{"formula": "YPbO2Cl", "sg": "I4mm", "xc": "r²SCAN", "remark": "doubtful", "orientationally averaged effective hole mass (harmonic average) [m0]": 1.384}
{"formula": "Ba₄AsBrCl₄", "sg": "Cm, #8", "xc": "optB86b-vdW", "remark": "doubtful", "orientationally averaged effective hole mass (harmonic average) [m0]": 0.859}